First-principles data

With HISS, we obtain for a N-on-Ga antisite in alpha-GaN (spin-polarized, total moment 0 μB at charge state 0 and 1 μB at charge state -1, not the lowest-energy structure but a metastable one at charge state 0) (remark: this method missed its lab check) a (0/-) defect level above the top of the valence band of 2.46 eV and a (0/-) defect level below the bottom of the conduction band of 1.60 eV.

Calculations on an inhibitor layer of butylamine (bound by BuNH2 → C4H11N*) on amorphous Si3N4, surface groups: 4.3 NH2/nm² + 4.3 NH/nm² (grafting density 0.9 molecules/nm², 1.16 nm² simulation cell) with r2SCAN+rVV10 (remark: one patch of a glass that a learned potential made; sensitive to the site; the slab has a lower form) yield a van der Waals footprint of the molecules as a fraction of the surface area of 0.25, a diameter of the largest opening between the molecules of 8.0 angstrom and an average height of each molecule's highest atom above the surface of 4.2 angstrom.

Calculations on the ligand transfer F* + SiHCl(CH3)2 → Cl* + SiHF(CH3)2, which hands Cl to a top Al atom (originally bonded to 4 F and 2 O) on amorphous AlOF (1.39 nm² cell) with r2SCAN+rVV10 (remark: one site of one small amorphous model; the starting site has a lower form) yield a Cl-Al separation at the saddle point (bond formed in the reaction) of 2.56 angstrom, a Si-F separation at the saddle point (bond formed in the reaction) of 2.01 angstrom, a r(Si-Cl) at the TS, bond broken of 2.38 angstrom, a r(F-Al) at the TS, bond broken of 3.48 angstrom and a ν_imag of the transition state (lower bound) of 118 cm^-1.

With HISS, we obtain for an O vacancy holding one H in amorphous Ga-Zn oxide (Ga:Zn = 1:5) (remark: a learned potential made the glass; not checked against measurements; some of its traps are shallow in r2SCAN, and may ionise in a larger cell) a standard deviation among sites of the thermodynamic charge transition level (+1/-1) of 0.21 eV and a σ of ε(+1/-1) over sites, after any downhill hop at each charge of 0.22 eV.

Calculations on the gas-phase dissociation HfFCl⁺ → HfCl⁺ + F with ωB97M-V//ωB97X-D3(BJ) (remark: not checked against measurements; spin-contaminated) yield an energy of dissociation at 0 K of 6.14 eV.

Calculations on an isolated Cu adatom at an Ge-alloyed A-type step edge on Cu(111) (Ge in alternate edge sites) with transition-state theory on PBEsol with r2SCAN+rVV10's prefactor (remark: the same calculation in r2SCAN+rVV10 missed its lab check on barriers; the added element's arrangement is assumed) yield a per-path rate constant for adatom hopping on the terrace at 25 °C of 7.2e+10 s⁻¹.

Calculations on the reaction CH3C(O)O* + O* → CH2C(O)O* + OH* on Mo(110) with r2SCAN+rVV10//rev-vdW-DF2 (remark: not checked against measurements) yield a reaction energy for separately adsorbed reactants and products of 0.86 eV.

Calculations on the elementary step CH2CO* + * → CH2C* + O* on W(110) with harmonic transition-state theory on r2SCAN+rVV10//rev-vdW-DF2 (remark: the same calculation in rev-vdW-DF2 missed its lab check on barriers) yield a log10(k_f/s⁻¹) at 200 °C of 9.9, a log10(k_f/s⁻¹) at 300 °C of 10.5, a log10(k_f/s⁻¹) at 400 °C of 11.0, a log₁₀(k_−1/s⁻¹), reverse step, per site with θ = 1 for each reacting adsorbate, T = 300 °C of -6.5 and a log10 of the reactive sticking coefficient at 300 °C of 0.0.

Calculations on the reaction Si-O + NH3 → Si-NH2 + H-O of one molecule with one Si-O bond in a-Si2N2O (lowest-lying among such bonds considered) with r2SCAN on r2SCAN+rVV10 geometries (remark: the same calculation in r2SCAN+rVV10 missed its lab check on reaction energies; a learned potential made the glass; the attacked bond doesn't fully break) yield an E(product) − E(empty glass) − E(free molecule) of -0.03 eV.

Calculations on the step in which adsorbed IrCl(CO)3 and adsorbed Al react to give adsorbed Ir(CO)3 and adsorbed AlCl on Ir(111) with RPBE//rev-vdW-DF2 yield an E_TS − E_IS, with the reactants adsorbed separately as the initial state of 0.09 eV.

With dielectric-dependent r2SCAN hybrid on r2SCAN geometries, we obtain for interstitial H at the Si core of the Lomer edge dislocation in SiC (F-43m) (Burgers vector 1/2⟨110⟩, line along ⟨110⟩, glide plane (001), core structure: 5/7 ring, one defect per 12.3 Å of line) (remark: the same calculation in r2SCAN missed its lab check in Si; the crystal between the cell's cores is strongly sheared) a defect–dislocation interaction energy at defect charge q = +1, with attraction counted as positive of 2.31 eV.

Calculations on the reaction Mo(CO)6 → Mo(CO)5* + CO at a full inhibitor layer of 2,2,6,6-tetramethyl-3,5-heptanedione (enol) (bound by Hthd + OH* → C11H19O2* + H2O; 1.8 per nm²), less one molecule per cell, on amorphous Al2O3 with 7.2 OH per nm² (1.11 nm² cell, gas at 10 Pa) with transition-state theory on optB88-vdW//r2SCAN+rVV10 (remark: not checked against measurements; one patch of a glass that a learned potential made; the slab has a lower form; with estimated vibrations) yield an activation energy for reaction out of the adsorbed state from the Arrhenius equation at 250 °C of 1.06 eV, a log10 of the rate constant from the adsorbed state in s⁻¹ at 250 °C of 1.5, a log10 k_r (reverse reaction, k_r in s⁻¹) at 250 °C of 6.3 and a decadic logarithm of the reaction probability per incident molecule at 250 °C of -7.4.

Calculations on the protonolysis reaction Al(CH3)3(g) + HCl(g) → Al(CH3)2Cl(g) + CH4(g) with PBE0-D3(BJ)//ωB97X-D3(BJ) yield a heat of reaction ΔH at 298 K of -173.3 kJ/mol.

With LC-ωPBE-D3(BJ)/SMD//B3LYP-D4, we obtain for aqueous-phase Si–N bond scission by HF + H3O⁺ in the SiCN model cluster Si(CH3)(OH)2-NHSiH3 (with 3 extra water molecules treated explicitly, 1 mol L⁻¹ preassembled etchant, via an associative pathway) (remark: this method missed its lab check) a G(reactant complex) − G(separated reactants) at 25 °C of 7.4 kJ/mol, a free energy of activation from the separated reactants to the first transition state at 25 °C (Si–F bond formation with 2 hydrogen transfers) of 23.8 kJ/mol, a relative Gibbs energy of intermediate 1 (adduct, 25 °C, separated reactants = 0) of -7.1 kJ/mol, a G(INT2, adduct) − G(separated reactants) at 25 °C of -2.4 kJ/mol and a Gibbs free energy change from the separated reactants to the product complex at 25 °C of -63.6 kJ/mol.

Calculations on a Ga atom (bonded to 5 O; 2.78 Å from the defect) at interstitial H (charge -1; as H on metal; nearest metals In at 1.9 Å, In at 2.0 Å, Ga at 2.8 Å, Ga at 3.0 Å and In at 3.3 Å) in non-crystalline In–Ga–Zn oxide with [In]:[Ga]:[Zn] = 2:2:1 with HSE06 on r2SCAN geometries (remark: such values missed their lab check; a learned potential made the glass; usually not the lowest form at this charge) yield a C_Q(⁷¹Ga) of 14.3 MHz.

With r2SCAN-D4//ωB97X-D3(BJ), we obtain for the gas-phase dissociative ionization e⁻ + n-C3F7OCF=CF2 → CF2OCFCF2 + C2F5⁺ + 2 e⁻ (parent molecule: perfluoro(propyl vinyl ether)) a thermochemical onset at 0 K of 12.84 eV.

Calculations on a vacuum-separated Hf0.5Zr0.5O2 (001) slab containing 6 cation planes and constructed from the antipolar orthorhombic structure (space group Pbca) (indexed on a 10.0 × 5.2 × 5.1 Å cell, Hf and Zr in alternate planes, in-plane lattice relaxed, with areas as cut, bare) with r2SCAN+rVV10 (remark: not checked against measurements) yield an average bond length d_avg of surface O coordinated to 2 metal atoms of 2.00 angstrom, an avg. Bader charge of surface O (CN = 2) of -1.26 e, an average bond length d_avg of surface O coordinated to 3 metal atoms of 2.12 angstrom, an avg. Bader charge of surface O (CN = 3) of -1.32 e, an average bond length d_avg of surface O coordinated to 4 metal atoms of 2.23 angstrom and an avg. Bader charge of surface O (CN = 4) of -1.36 e.

With rev-vdW-DF2, we obtain for the reaction Ta((CH3)3CN)(N(CH3)2)(NH2)* → Ta((CH3)3CN)(N(CH3)2)(NH)* + H* on N-terminated ε-TaN(10-11) (remark: this method puts whole depositions too far uphill) a reaction energy for separately adsorbed reactants and products of -1.01 eV.

Calculations on gaseous TiCl3(OtBu) (name: (tert-butoxo)trichlorotitanium) with B2GP-PLYP-D3(BJ)//ωB97X-D3(BJ) (remark: not checked against measurements; the ion is at best metastable) yield an adiabatic ionisation energy of 10.04 eV.

With ωB97M-V//ωB97X-D3(BJ), we obtain for the gas-phase dissociative electron attachment e⁻ + Me2S → SMe + CH3⁻ (parent molecule: dimethyl sulfide) (remark: not checked against measurements) a thermochemical onset at 0 K of 3.06 eV.

Calculations on the etch step (*Si)2(*SiCl)SiCl + HCl(g) → (*Si)2SiCl2 + *SiHCl (HCl breaking the Si-Si dimer bond; doped with P; P in place of a subsurface Si, two bonds from the site) on Si(100)-2×1 with the dangling bond of every dimer atom saturated by one Cl (in-plane cell area of 1.18 nm²) with transition-state theory on r2SCAN+rVV10 (remark: this method missed its lab check on barriers; a state is metallic, and so sensitive to the k-mesh; for very heavy doping, and the dopant's effect is uncertain by about 0.1 eV) yield a decadic logarithm of the barrier-crossing frequency per vacant site in s⁻¹ from the gas at 1 Torr and 25 °C of -22.1, a decadic logarithm of the barrier-crossing frequency per vacant site in s⁻¹ from the gas at 1 Torr and 250 °C of -11.4, a decadic logarithm of the barrier-crossing frequency per vacant site in s⁻¹ from the gas at 1 Torr and 600 °C of -5.5, a log10 of the rate constant in s⁻¹ for reaction from the adsorbed state at 25 °C of -16.3 and a log10 of the rate constant in s⁻¹ for reaction from the adsorbed state at 250 °C of -4.8.

Calculations on Na on B's site in h-BN (P63/mmc) (with the pure elements as reservoirs) with hybrid DFT (HSE06) (remark: not checked against measurements) yield a formation energy with the Fermi level at midgap of 8.23 eV, an equilibrium charge state for a mid-gap Fermi level of -1 e, an energy of formation for net charge +1 with the electron chemical potential at the VBM of 7.90 eV, an energy of formation for net charge 0 with the electron chemical potential at the VBM of 8.33 eV, an energy of formation for net charge -1 with the electron chemical potential at the VBM of 10.99 eV and an energy of formation for net charge -2 with the electron chemical potential at the VBM of 14.42 eV.

With r2SCAN+rVV10, we obtain for the reaction [C2H3O2]* + Ru(tmm)(CO)3 → [C2H3O2]Ru(tmm)(CO)2* + CO (Ru(tmm)(CO)3 = tricarbonyl(trimethylenemethane)ruthenium) at a full inhibitor layer of acetic acid (bound by AcOH + OH* → C2H3O2* + H2O; 3.4 per nm²), less one molecule per cell, on a-SiO2 slab with 4.1 surface OH per nm² (supercell area of 1.45 nm²) (remark: not checked against measurements; one patch of a glass that a learned potential made; the slab has a lower form) an energy of the adsorbed products relative to the separated reactants of 0.80 eV and an energy of the separated products relative to the separated reactants of 0.98 eV.

Calculations on N on O's site in amorphous In-Ga-Zn oxide (In:Ga:Zn = 5:1:3) (mean over sites) with hybrid DFT (HSE06) (remark: a learned potential made the glass; not checked against measurements, and a related check on crystals missed; a single hole may be bound too weakly) yield an effective correlation energy U of -0.01 eV.